Computed values

adsorbate-free Ta (110) facet, O atom (bonded to H and C, and to 2 Ta of the surface) of intact adsorbed acetic acid, θ = 0.81 nm⁻²
functional: r2SCAN on r2SCAN+rVV10 geometries
remark: at best metastable, as a reacted form is lower
Bader charge of O (ground state): -1.29 e
Bader charge of O (with the core hole, counting its charge): -0.89 e
adsorbate's gain of Bader electrons with the core hole (which overstates the charge transfer): 0.59

F-exchanged α-quartz SiO2(0001) (9.7 geminal silanols per nm², 9.7 OH→F exchanges per nm²), one impact of a neutral 50 eV Ar atom, at normal incidence onto a 0 K slab, aimed 0.1 Å from the highest Si, flight line 0.91 Å from F (1.3 Å above the top) and 0.10 Å from Si (at the top), depth below the top host atom, heights above it negative
functional: r2SCAN molecular dynamics
remark: one trajectory, not a mean
gain in potential energy (at 307.5 fs): 18.21 eV
gain in potential energy (at 347.8 fs): 17.19 eV

Zr-doped In2O3 (Ia-3, 4.8×10²⁰ cm⁻³, 1.56% of In sites substituted), periodically repeated neutral dopants, site with 6 O neighbors and point symmetry 2, r2SCAN lattice constants of the pristine host, no SOC
functional: TASK on r2SCAN geometries
remark: the same calculation in HSE06 missed its lab check; another form is close in energy, and other methods may prefer it
theoretical change in the band gap (undoped host with as many electrons in jellium): -0.025 eV
rise of the absorption edge (undoped host with as many electrons in jellium): 0.746 eV
optical effective mass (undoped host with as many electrons in jellium): 0.344 m_e
unscreened plasma energy (undoped host with as many electrons in jellium): 1.38 eV

a-InGaZnO (In:Ga:Zn = 4:1:1), O atom (bonded to 2 In and 1 Ga; 3.11 Å from the defect) (the lower in shift of 2 such) at an O vacancy (charge +2; the missing O was bonded to 3 In; nearest metals In at 2.3 Å, In at 2.5 Å, In at 2.8 Å, In at 3.0 Å and In at 3.1 Å)
functional: r2SCAN
remark: not checked against measurements; a learned potential made the glass; without the cell's charged background, about 0.2 eV higher per unit of positive charge; with the core hole its sign may differ
initial-state O 1s binding-energy shift (relative to its element's mean in the defect-free film): -0.04 eV
initial-state O 1s binding-energy shift (relative to the same atom without the defect): 0.14 eV

ZnEt₂ on the pristine GaSb(110) surface, coverage 0.63 per nm², reacted: split into ZnC2H5 (on Sb) and C2H5 (on Ga), 1 Zn-C bond opened
functional: HSE06-D3//r2SCAN+rVV10
remark: the same calculation in r2SCAN+rVV10 missed its lab check; other products may be lower
reactive adsorption energy from the gas (negative if exothermic): -1.68 eV

zinc blende ZnS with Cd on 41.7% of the cation sites, stress-free, one quasi-random Zn28Cd20S48 cell
functional: LDA
remark: not checked against measurements
energy relative to the wurtzite phase: -8.1 meV per formula unit

monoclinic Ga2O3, Br dopant on an O site (Br_O), charge +2, spin 1/2, on the O site with 3 Ga at a mean 1.91 Å, about C1 symmetry, nucleus: Ga with 6 O at 1.90 to 2.08 Å, 2.08 Å from the atom with the most spin
functional: PBEsol on HSE06 geometries
remark: this charge is never the stable one; the isotropic part lacks core polarization
isotropic ⁶⁹Ga hyperfine coupling a: -32.5 MHz
axial ⁶⁹Ga hyperfine coupling b (A∥ = a + 2b): -0.52 MHz

a-InGaZnO (In:Ga:Zn = 1:3:2), Ga atom (bonded to 4 O; to 5 O without the defect; 2.00 Å from the defect) at an O vacancy (charge 0; the missing O was bonded to 1 In, 1 Ga and 2 Zn; nearest metals In at 1.5 Å, Zn at 1.8 Å, Ga at 2.0 Å, Zn at 2.5 Å and Ga at 3.6 Å)
functional: r2SCAN
remark: such values missed their lab check; a learned potential made the glass
quadrupole coupling C_Q of ⁷¹Ga: 17.9 MHz
field-gradient asymmetry η: 0.50